formula, space group, system, method, remark, result
ScPtCu2, No. 139, -, r2SCAN meta-GGA, -, ΔH_f -0.62 eV/atom
Zn2Sn2SbP3, No. 5, -, Boltzmann equation in r²SCAN+rVV10, -, "off-diagonal fraction κ_OD/κ_L at 300 K (BTE, r2SCAN) 0.32 %; lattice thermal conductivity anisotropy ratio κ_max/κ_min at 300 K (BTE, r2SCAN) 1.15; lowest principal lattice thermal conductivity at 300 K from the phonon Boltzmann equation with r2SCAN force constants 17.46 W/mK; average frequency-normalised phonon linewidth at 300 K (Boltzmann transport, r2SCAN) 0.52 %; average lattice thermal conductivity at 300 K (r2SCAN+rVV10) 18.4 W/mK"
Mg2Al3CrS8, No. 166, "temperature: 300, mass of: Al, mass: 52.0", "Boltzmann equation in the hybrid HSE06, with Al's mass set to 52", -, "mean frequency-normalised phonon broadening at 300 K from HSE06 Boltzmann transport with one element's atomic mass artificially changed 1.06 %; κ_C/(κ_P + κ_C) at T = 300 K (phonon BTE, HSE06, mass substitution on one element) 3.62 %; HSE06-BTE ratio of four-phonon to total scattering for heat-conducting modes at T = 300 K, with the mass of one atomic species altered 3.9 %; median mean free path for heat conduction at 300 K from the phonon Boltzmann equation with HSE06 and a modified mass for one element 105.9 nm"
Sc12MgCo5, Immm, -, r2SCAN meta-GGA, the magnetic order is undecided, magnetization M 0.00 μB/atom
Co2Si, Pnma, -, "r²SCAN+rVV10, for the best-conducting or the mean polarisation", above a zero of ε1 at 1.27 eV that is too damped to count, lowest plasmon energy for the electric field along the most conductive direction or averaged over directions 22.56 eV
Ag2SnSeS2, No. 9, "carriers: holes, per-atom: 0.1", r2SCAN meta-GGA, -, "superconducting T_c at 0.1 holes/atom (r2SCAN) 0.3 K; r2SCAN-based critical temperature for superconductivity in anisotropic theory under p-type doping of 0.1 holes per atom 0.3 K; EPC constant λ at a p-type doping level of 0.1 holes/atom (r2SCAN) 0.40; Allen–Dynes log-average phonon frequency (0.1 holes/atom, r2SCAN) 7.6 meV"
LiNiVO4, No. 91, temperature: 300, "Boltzmann equation in PET-OMat, on a structure that the potential relaxed and DFT didn't", without scattering by spins, "b-axis lattice thermal conductivity at 300 K (machine-learned interatomic potential, phonon BTE) 4.11 W/mK; c-axis phonon thermal conductivity κ_ph at T = 300 K (Boltzmann transport equation, MLFF) 4.44 W/mK"
Sr2MnS3, Pnma, -, HSE06 hybrid DFT, -, computed energy band gap 2.99 eV
Al2Si2O7, No. 15, "temperature: 300, grain: 20, mass of: Al, mass: 69.7", "Boltzmann equation in the hybrid HSE06, with Al's mass set to 69.7", -, HSE06 mean phonon thermal conductivity κ_ph from the Boltzmann transport equation for 20 nm grains at 300 K with the mass of one atomic species altered 4.54 W/mK
Sc4Ir2Pt, No. 166, -, "r²SCAN, intrinsic part, bands filled at 300 K", -, "unconventional spin Hall conductivity (r²SCAN, spin polarisation along the spin flow) 77 ħ/e S/cm; r2SCAN SHC 108 ħ/e S/cm"
Sc2SnTe4, No. 62, -, r²SCAN+rVV10, -, shear modulus 23 GPa; Young's modulus (Y) 58 GPa
TbFe4Al8, No. 139, -, r2SCAN meta-GGA, -, B_0 119 GPa